First-principles data

[rSCAN] RbCaSbI6 [P312, #149]: computed band gap = 2.9 eV
[r²SCAN+rVV10] ordered Sn0.625Ge0.375O [P4mm, #99], P4mm-ordered, unlike-pair fraction 17%: volume = 16 Å³ per atom